Calculated properties

DD-r2SCAN gives S on As's site next to a vacancy of As in zinc-blende GaAs (F-43m) (net spin 1 μB at charge +1 and 0 μB at charge 0) (remark: one charge is never the lowest (negative U); one vibration describes it poorly; from an extrapolated curve; such values missed their lab check) a Huang Rhys factor (charge +1, from the geometry of charge 0) of 51.
GGA-PBEsol predicts that the band of the scissor of NH2 bonded to Si (6 modes per cell) at the reacting site before the step N-H* + HfBr4 → N-HfBr3* + HBr on β-Si3N4(0001) with 6.0 NH2 and 6.0 NH per nm² (1.5 nm² cell) (remark: such values missed their lab check in r2SCAN+rVV10) has a harmonic wavenumber (intensity-weighted mean) of 1447 cm-1.